amorphous SiO2 (4.1 F nm⁻²), etch step (*O)3SiF + Cl2(g) → (*O)2SiClF + *OCl (Cl2 breaking the Si-O back bond), bonded neighbors of one Si in the initial state: F (1.56 Å), O (1.61 Å), O (1.62 Å), O (1.63 Å), lateral cell area 1.45 nm²
functional: transition-state theory on RPBE//r2SCAN+rVV10
remark: r2SCAN+rVV10 missed its lab check on barriers; a lower path may exist; a spin crossing wasn't calculated; one patch of a glass that a learned potential made; one site of one small amorphous model; the surface is metastable, as it has a lower form
log10 r (r in s⁻¹ per free site) from the gas phase at 1 Torr, 25 °C: -56.9
log10 r (r in s⁻¹ per free site) from the gas phase at 1 Torr, 250 °C: -31.5
log10 r (r in s⁻¹ per free site) from the gas phase at 1 Torr, 600 °C: -17.8